amorphous InGaZnO4, Zn atom (bonded to 5 O; to 4 O without the defect; 2.62 Å from the defect) at interstitial H (charge -1; as a hydroxyl; nearest metals Ga at 2.6 Å, Zn at 2.6 Å, Zn at 2.8 Å, In at 2.9 Å and In at 3.1 Å); DFT-r2SCAN (remark: not checked against measurements; a learned potential made the glass; metals trap two of the electrons, and in HSE06 such forms are almost never as stable as charge +1; without the cell's charged background, about 0.2 eV higher per unit of positive charge; with the core hole its sign may differ); ΔE_B(Zn 1s, initial state) with respect to the pristine-film Zn average: -0.35 eV; initial-state ΔBE(Zn 1s) vs. the same atom without the defect: -0.46 eV